Computed values

When a (10-10)-oriented surface of Zr6RuIn (R-3) (4.7 Å slab) is calculated with HSE06 hybrid DFT, the computed band gap is 0.00 eV.